With PW6B95-D3(BJ)//ωB97X-D3(BJ), we obtain for the gas-phase silylation CoCl2 + SiHCl3 → Co(SiCl3)Cl + HCl (remark: not checked against measurements; the saddle lies below the separated products) a H(TS) − H(separated reactants) at 298 K on the quartet path of 115.0 kJ mol⁻¹. With transition-state theory on PBEsol, we obtain for F_1 on Zr(0001) (remark: the same calculation in r2SCAN+rVV10 missed its lab check on barriers) a Γ_hop per path in the easiest direction at 25 °C of 4e+07 s⁻¹, a Γ_hop per path in the easiest direction at 100 °C of 4.2e+08 s⁻¹, a Γ_hop per path in the easiest direction at 250 °C of 6.1e+09 s⁻¹ and a Γ_hop per path in the easiest direction at 400 °C of 2.7e+10 s⁻¹. With RPBE//rev-vdW-DF2, we obtain for CH3CH(CH3)OH* on Rh(111) bearing 2.5 pre-adsorbed N,N′-dimethylacetamidinate (Me-amd) ligands per nm² (1.57 nm² cell, Me-amd: N,N'-dimethylacetamidinate) (remark: the same calculation in rev-vdW-DF2 missed its lab check on clean surfaces) a surface binding energy of the adsorbate, E_b (negative if bound) of 0.37 eV. With r²SCAN with semicore states, we obtain for an In atom (bonded to 6 O at 2.15 to 2.26 Å) in amorphous InGaO_x (In/Ga = 1/1) (pristine structure from quench run 6) (remark: such values missed their lab check, which had only other elements; a learned potential made the glass) a ¹¹⁵In C_Q of 236 MHz. With DFT-HSE06, we obtain for an O vacancy holding one H in amorphous In-Ga-Sn oxide (In:Ga:Sn = 4:1:1) (mean over sites, Fermi level at the conduction band minimum, against ½O2 and ½H2) (remark: a learned potential made the glass; not checked against measurements; some of its traps are shallow in r2SCAN, and may ionise in a larger cell; at some sites another trap is over 1 eV lower) an E_form, charge state -1 of 4.57 eV. With DFT-HSE06, we obtain for a substitutional N impurity at the O site adjacent to a substitutional Nb impurity at the Zr site in m-ZrO2 (lowest-energy configuration for each charge state) (remark: not checked against measurements) a formation energy change ΔE_form of the defect in charge state 0 for a -1.5% hydrostatic change in cell volume of -52 meV, a formation energy change ΔE_form of the defect in charge state 0 for a +1.5% hydrostatic change in cell volume of 55 meV, a ΔE_form (-2% biaxial strain, (001) plane, q = 0) of -138 meV, a ΔE_form (+2% biaxial strain, (001) plane, q = 0) of 132 meV, a strain-induced shift in formation energy for charge state q = 0, uniaxial stress along [100], ε = -1% of -18 meV and a strain-induced shift in formation energy for charge state q = 0, uniaxial stress along [100], ε = +1% of 21 meV. Calculations on polar orthorhombic (Pca21) Hf0.5Zr0.5O2 with Y on 3.12% of the cation sites and H on 1.56% of the anion sites (stress-free, one quasi-random Zr16Hf15YO63H cell, uniform polarization reversal through the tetragonal structure) with DFT (LDA) (remark: not checked against measurements) yield a polarization switching barrier of 52.5 meV per formula unit, an end-point energy difference of the switching path (final minus initial) at fixed dopant arrangement of 7.8 meV per formula unit and a ferroelectric polarization P_s along c, half of the total reversal 2P_s of 54.4 μC/cm2. With DFT-r2SCAN, we obtain for a substitutional O impurity at the P site adjacent to a substitutional Si impurity at the Ga site in cubic GaP (charge 0, Cs symmetry, local vibrational mode: the 5th highest of 6, in a phonon gap) a fraction of the mode's kinetic energy on a P atom 2.38 Å from the defect's Si atom of 0.02. With r²SCAN+rVV10 with HSE06 band edges, we obtain for a Mo interstitial defect in zinc-blende CdTe (best-case growth conditions for incorporation, μ_Mo = 0 eV with the elemental standard state as zero) (remark: a lower state may be missing; an unsure finite-size correction; not checked against measurements) an E_form at the VBM (q = +3) of 1.74 eV. With DFT-r2SCAN, we obtain for an additional Br atom in a-TiSi (in one cell, at the highest saddle of the easiest endless path, with nearby atoms Ti 2.40, Ti 2.42, Ti 2.47, Ti 2.68, Ti 3.00 Å away) (remark: a learned potential made the glass) a net Bader charge of the bromine atom of -0.86 e, an approximate volume change per added Br atom of 29.1 Å³, a Δμ_cell from adding Br of 0.83 μ_B and a maximum atomic displacement in the host (occurring for Si) of 2.49 angstrom. Calculations on Li on Ga's site in Ga3AlP4 in P-43m (an ordered alloy) with DFT-HSE06 (remark: may be too deep) yield a spectral width of the emission at T = 300 K (e⁻ capture, initial q = -1) of 0.35 eV. Calculations on the recoil ejection of HfF4 from the surface of initially bare monoclinic HfO2(-111), then modified (O replaced by 2 F: 5.3 per nm²) (kick along the outward normal to the group HfF4 as a whole with ligands that it shared with its neighbours, which has 3 Hf-O, 1 Hf-F and 4 F-Hf bonds to the surface and whose Hf lies 1.86 Å below the highest atom, 1.31 nm² cell at 0 K, one trajectory after a recoil of 15.76 eV, the departing fragment being the kicked atoms with any ligands that hung on them, less any that have broken away) with r²SCAN molecular dynamics (remark: may be off, as the trajectory didn't conserve energy well) yield a fragment rise at 15.62 fs of 0.52 angstrom, a fragment rise at 34.13 fs of 1.07 angstrom, a fragment rise at 52.71 fs of 1.54 angstrom, a fragment rise at 76.64 fs of 2.04 angstrom, a fragment rise at 103.64 fs of 2.52 angstrom and a fragment rise at 133.47 fs of 3.04 angstrom.